First-principles data

Formula; Symmetry; System; Method; Remark; Highest phonon wavenumber at q = 0 (without LO–TO splitting) [cm⁻¹]
U2N2S; P-3m1, trigonal; -; MACE-MPA-0 (machine-learned potential); without LO-TO splitting; 387
CrPt5; Cmmm, orthorhombic; -; PET-OMat-S (machine-learned potential); without LO-TO splitting; 200
Tl2ZnSnSe4; I-42m, tetragonal; -; DFT (r2SCAN); without LO-TO splitting; 249
InGaAlSb3; P3m1, trigonal; -; DFT (r2SCAN); without LO-TO splitting; 317
CoPt6Ni5; Immm, orthorhombic; -; PET-OMat-S (machine-learned potential); without LO-TO splitting; 235
Cs2TlAlCl6; P4/mmm, tetragonal; -; PET-OMAD-S (machine-learned potential); without LO-TO splitting; 531
Lu6In2N; Fm-3m, cubic; -; DFT (r2SCAN); without LO-TO splitting; 368
Pd2NiSn; P4/mmm; -; SevenNet-l3i5 (machine-learned potential); without LO-TO splitting; 207
HfTi2PdNi3As4; Pm, monoclinic; -; MACE-MPA-0 (machine-learned potential); without LO-TO splitting; 266
CuIn2BiSe2; I-4m2; -; DFT-PBEsol; without LO-TO splitting; 192
Rb2SrCdBi2; P-4m2, tetragonal; -; PET-OMAD-S (machine-learned potential); without LO-TO splitting; 139
TaNiGe; Imm2, orthorhombic; -; SevenNet-0 (machine-learned potential); without LO-TO splitting; 281
LaY2Al3O9; Cm, monoclinic; -; MACE-MPA-0 (machine-learned potential); without LO-TO splitting; 815
La2MnCo3P4; P-4m2, tetragonal; -; hybrid DFT (HSE06); without LO-TO splitting; 388
Pd7Cu; Fmmm, orthorhombic; -; GFN1-xTB (tight binding); without LO-TO splitting; 187
MnPtNiGa; F-43m; -; PET-OMat-S (machine-learned potential); without LO-TO splitting; 217
Zr5Se4; I4/m; -; MACE-MPA-0 (machine-learned potential); without LO-TO splitting; 193
Nb2Au; I4/mcm, tetragonal; -; SevenNet-l3i5 (machine-learned potential); without LO-TO splitting; 227
C8H20AsLiO4; C2/c, monoclinic; -; SevenNet-l3i5+D3(BJ) (machine-learned potential); without LO-TO splitting; 3098
PdAgF4; C2/m; -; PET-OMat-S (machine-learned potential); without LO-TO splitting; 489
Ta8Nb3; C2/m; -; SevenNet-l3i5 (machine-learned potential); without LO-TO splitting; 174
ordered Ta0.5Nb0.5C; P-6m2, hexagonal; under 10 GPa; optB88-vdW; without LO-TO splitting; 756
TaRuCuPt; Pmmm; -; BEEF-vdW; without LO-TO splitting; 213
CaHfPb2O6; F-43m, cubic; -; DFT-PBEsol; without LO-TO splitting; 823
Sn2SbTe2Se; Pm, monoclinic; -; rVV10; without LO-TO splitting; 182
Ni5Sn; Cmmm; -; PET-OMat-S (machine-learned potential); without LO-TO splitting; 260
C4H10F4GeS2; P2_1/c, monoclinic; under 3 GPa; HSE06+D3(BJ); without LO-TO splitting; 3242
Mg3Pd2Zn; Cmmm; -; PET-OMAD-S (machine-learned potential); without LO-TO splitting; 279
CmCl3; P6_3/m, hexagonal; sheared by +2.4% between the [11-20] and [1-100] axes; DFT-PBEsol; without LO-TO splitting; 261
InGa2NAs2; Imm2, orthorhombic; -; MACE-MPA-0 (machine-learned potential); without LO-TO splitting; 398
RuPtNiAl; F-43m; -; hybrid DFT (HSE06); without LO-TO splitting; 260
Zn2SnSSe2; Imm2; -; DFT-PBEsol; without LO-TO splitting; 210